Simulation summary

## wet-etch step in which aqueous F⁻ breaks the Si-O bond of the SiO2 cluster model SiF3-OSi(OH)2F, 1 M etchant, 3 more waters treated explicitly, associative channel
PBE0-D3(BJ)/SMD//B3LYP-D4 results
remark: this method missed its lab check
Δ‡G at 25 °C (greatest increase from the reactants or any preceding local minimum): 49.1 kJ/mol
decadic logarithm of the Eyring–Polanyi rate per bond in s⁻¹ at 25 °C with etchant at 1 mol dm⁻³: 4.2

## H3PO4-aided reaction of Si(NH2)3-NHSiH3 (SiN cluster model) with liquid water to break the Si-N bond, 1 M etchant, 3 more waters treated explicitly, associative channel
LC-ωPBE-D3(BJ)/SMD//B3LYP-D4 results
remark: this method missed its lab check; probably overstates the barrier, as another protonated group would leave first; ωB97M-V's Si-N barriers are far below those from measured etch rates
ΔG‡(25 °C, largest rise from reactants or any earlier minimum, incl. off-path): 89.7 kJ/mol
decadic logarithm of the Eyring–Polanyi rate per bond in s⁻¹ at 25 °C with etchant at 1 mol dm⁻³: -2.9

## HF2⁻-induced Si–Si cleavage of SiH2(OH)-Si(SiH3)3 in water (cluster model for Si), 1 M etchant, 3 more waters treated explicitly, associative channel
PBE0-D3(BJ)/SMD//B3LYP-D4 results
remark: this method missed its lab check
Δ‡G at 25 °C (greatest increase from the reactants or any preceding local minimum): 50.7 kJ/mol
decadic logarithm of the Eyring–Polanyi rate per bond in s⁻¹ at 25 °C with etchant at 1 mol dm⁻³: 3.9

## H3PO4-assisted aqueous reaction Si(NHSiH3)(OSiH3)(OH)-OSiH3 + H2O (Si–O cleavage, Si oxynitride cluster model), 1 M etchant, 3 more waters treated explicitly, associative channel
PBE0-D3(BJ)/SMD//B3LYP-D4 results
remark: this method missed its lab check
Δ‡G at 25 °C (greatest increase from the reactants or any preceding local minimum): 80.2 kJ/mol
decadic logarithm of the Eyring–Polanyi rate per bond in s⁻¹ at 25 °C with etchant at 1 mol dm⁻³: -1.3

## H3PO4-assisted aqueous reaction Si(OSiH3)3-NHSiH3 + H2O (Si–N cleavage, Si oxynitride cluster model), 1 M etchant, 3 more waters treated explicitly, associative channel
ωB97M-V/SMD//B3LYP-D4 results
remark: this method missed its lab check; ωB97M-V's Si-N barriers are far below those from measured etch rates
Δ‡G at 25 °C (greatest increase from the reactants or any preceding local minimum): 61.8 kJ/mol
decadic logarithm of the Eyring–Polanyi rate per bond in s⁻¹ at 25 °C with etchant at 1 mol dm⁻³: 2.0
log_10 of the per-bond second-order Eyring rate constant (M⁻¹ s⁻¹) at 25 °C in the dilute limit: 2.0

## aqueous cleavage of the Si-Si bond of SiH(OH)-SiH2 in the ring SiH(OH)(SiH2)4 (a cluster model of amorphous silicon) by HF, 1 M etchant, 3 more waters treated explicitly, associative channel
ωB97M-V/SMD//B3LYP-D4 results
remark: this method missed its lab check
Δ‡G at 25 °C (greatest increase from the reactants or any preceding local minimum): 66.1 kJ/mol
decadic logarithm of the Eyring–Polanyi rate per bond in s⁻¹ at 25 °C with etchant at 1 mol dm⁻³: 1.2
log_10 of the per-bond second-order Eyring rate constant (M⁻¹ s⁻¹) at 25 °C in the dilute limit: 1.2

## aqueous cleavage of the Si-Si bond of Si(BH3⁻)(SiH3)(OH)-SiH3 (a cluster model of silicon with boron) by OH⁻, 1 M etchant, 3 more waters treated explicitly, associative channel
ωB97M-V/C-PCM//B3LYP-D4 results
remark: this method missed its lab check; continuum solvation is poor at so high a charge
Δ‡G at 25 °C (greatest increase from the reactants or any preceding local minimum): 70.1 kJ/mol
decadic logarithm of the Eyring–Polanyi rate per bond in s⁻¹ at 25 °C with etchant at 1 mol dm⁻³: 0.5

## wet-etch step in which aqueous F⁻ breaks the Sn-O bond of the SnO2 cluster model Sn(OH)2F-OSn(OH)3, 3 added explicit waters, c(etchant) = 1 mol/L, via initial addition of the new group to the metal
PBE0-D3(BJ)/SMD//B3LYP-D4 results
remark: this method missed its lab check; the metal has fewer neighbors than in many solids, so may react far more easily than its film; the metal may hold too few waters; ωB97M-V's barriers on metals are below measured ones; forms with a further bridge, which can be much lower, were left out
Δ‡G at 25 °C (greatest increase from the reactants or any preceding local minimum): 50.5 kJ/mol
decadic logarithm of the Eyring–Polanyi rate per bond in s⁻¹ at 25 °C with etchant at 1 mol dm⁻³: 3.9

## HF-induced indium–nitrogen bond cleavage in [In(OH)3–NH2]⁻(aq) (a molecular model of InN under basic conditions), 3 added explicit waters, c(etchant) = 1 mol/L, via initial addition of the new group to the metal
ωB97M-V/SMD//B3LYP-D4 results
remark: this method missed its lab check; the metal has fewer neighbors than in many solids, so may react far more easily than its film; the metal may hold too few waters; ωB97M-V's barriers on metals are below measured ones
Δ‡G at 25 °C (greatest increase from the reactants or any preceding local minimum): 39.6 kJ/mol
decadic logarithm of the Eyring–Polanyi rate per bond in s⁻¹ at 25 °C with etchant at 1 mol dm⁻³: 5.8

## the aqueous oxidation of the Si-Si bond of SiH2(OH)-Si(SiH3)(GeH3)2 (a cluster model of SiGe) by H2O2, 3 further explicit waters, etchant at 1 mol/L, multistep oxidation
LC-ωPBE-D3(BJ)/SMD//B3LYP-D4 results
remark: this method missed its lab check
Δ‡G at 25 °C (greatest increase from the reactants or any preceding local minimum): 109.8 kJ/mol
decadic logarithm of the Eyring–Polanyi rate per bond in s⁻¹ at 25 °C with etchant at 1 mol dm⁻³: -6.4

## wet-etch step in which HCl in water breaks the In-As bond of the InAs cluster model InCl2(H2O)-AsH2, route starting with metal binding of the new group, in 1 M pre-associated etchant with 3 extra explicit solvent waters
LC-ωPBE-D3(BJ)/SMD//B3LYP-D4 results
remark: this method missed its lab check; the metal has fewer neighbors than in many solids, so may react far more easily than its film; the metal may hold too few waters; ωB97M-V's barriers on metals are below measured ones
Δ‡G at 25 °C (greatest increase from the reactants or any preceding local minimum): 37.4 kJ/mol
log10 k (Eyring, per bond, k in s⁻¹, 25 °C, 1 M preassociated etchant): 6.2

## the aqueous cleavage of the Ga-P bond of GaCl2(H2O)-PH2 (a cluster model of GaP) by H3PO4, 3 further explicit waters, etchant at 1 mol/L, an alternative to the lowest path found, a path on which the metal first binds the new group
PBE0-D3(BJ)/SMD//B3LYP-D4 results
remark: this method missed its lab check; the metal has fewer neighbors than in many solids, so may react far more easily than its film; the metal may hold too few waters; ωB97M-V's barriers on metals are below measured ones
Δ‡G at 25 °C (greatest increase from the reactants or any preceding local minimum): 36.2 kJ/mol

## aqueous cleavage of the Ti-N bond of Ti(OOH)(OH)2-NHTi(OH)3 (a cluster model of titanium nitride in peroxide) by acid hydrolysis with H3O⁺, 1 M etchant, +3 explicit H2O, hydrolytic cleavage
r2SCAN-D4/SMD//B3LYP-D4 results
remark: this method missed its lab check; the metal has fewer neighbors than in many solids, so may react far more easily than its film; the metal may hold too few waters; ωB97M-V's barriers on metals are below measured ones; forms with a further bridge, which can be much lower, were left out
Δ‡G at 25 °C (greatest increase from the reactants or any preceding local minimum): 32.5 kJ/mol
decadic logarithm of the Eyring–Polanyi rate per bond in s⁻¹ at 25 °C with etchant at 1 mol dm⁻³: 7.1

## the aqueous cleavage of the Ge-H bond of GeH(SiH3)(OH)-H (a cluster model of SiGe) by OH⁻, 3 further explicit waters, etchant at 1 mol/L, an alternative to the lowest path found, associative path
ωB97M-V/C-PCM//B3LYP-D4 results
remark: this method missed its lab check; ωB97M-V's barriers for Ge and SiGe are far above those from measured etch rates
Δ‡G at 25 °C (greatest increase from the reactants or any preceding local minimum): 103.8 kJ/mol

## the aqueous cleavage of the Ge-H bond of Ge(GeH3)F2-H (a cluster model of germanium) by HF, 3 further explicit waters, etchant at 1 mol/L, associative path
ωB97M-V/SMD//B3LYP-D4 results
remark: this method missed its lab check; ωB97M-V's barriers for Ge and SiGe are far above those from measured etch rates
Δ‡G at 25 °C (greatest increase from the reactants or any preceding local minimum): 116.8 kJ/mol
decadic logarithm of the Eyring–Polanyi rate per bond in s⁻¹ at 25 °C with etchant at 1 mol dm⁻³: -7.7
log_10 of the per-bond second-order Eyring rate constant (M⁻¹ s⁻¹) at 25 °C in the dilute limit: -7.7

## scission of the Si–N bond in a corner Si(OH)-NH moiety of the Si4(NH)6 cage, a molecular model of silicon nitride with H substituents at the remaining corners, by aqueous OH⁻, 1 M etchant, 3 more waters treated explicitly, associative channel
LC-ωPBE-D3(BJ)/SMD//B3LYP-D4 results
remark: this method missed its lab check; ωB97M-V's Si-N barriers are far below those from measured etch rates
Δ‡G at 25 °C (greatest increase from the reactants or any preceding local minimum): 58.3 kJ/mol
decadic logarithm of the Eyring–Polanyi rate per bond in s⁻¹ at 25 °C with etchant at 1 mol dm⁻³: 2.6